Ni on C's site in 3C-SiC [F-43m] (neutral, 1e20 defects/cm³) was studied in HSE06 (partly with r²SCAN force constants) + T-matrix and Boltzmann transport (remark: the same calculation in r2SCAN missed its lab check; from a small supercell, whose images affect the defect strongly), where its avg. phonon-defect scattering rate (ΔM only, f = 2 THz) equals 0.20 ns⁻¹, its avg. phonon-defect scattering rate (ΔM only, f = 3 THz) equals 1.3 ns⁻¹, its avg. phonon-defect scattering rate (ΔM only, f = 4 THz) equals 5.4 ns⁻¹, its avg. phonon-defect scattering rate (ΔM only, f = 6 THz) equals 75 ns⁻¹, its avg. phonon-defect scattering rate (ΔM only, f = 8 THz) equals 120 ns⁻¹ and its avg. phonon-defect scattering rate (ΔM only, f = 12 THz) equals 47 ns⁻¹.
Within r²SCAN + T-matrix and Boltzmann transport, P incorporated on the Ga sublattice in α-Ga$_{2}$O$_{3}$ (electrically neutral, 1x10^20 defects/cc) (remark: this method missed its lab check) is found to have an avg. phonon-defect scattering rate (ΔM only, f = 1.5 THz) of 0.071 ns⁻¹, an avg. phonon-defect scattering rate (ΔM only, f = 2 THz) of 0.23 ns⁻¹, an avg. phonon-defect scattering rate (ΔM only, f = 3 THz) of 1.3 ns⁻¹, an avg. phonon-defect scattering rate (ΔM only, f = 4 THz) of 6.9 ns⁻¹, an avg. phonon-defect scattering rate (ΔM only, f = 6 THz) of 29 ns⁻¹ and an avg. phonon-defect scattering rate (ΔM only, f = 8 THz) of 40 ns⁻¹.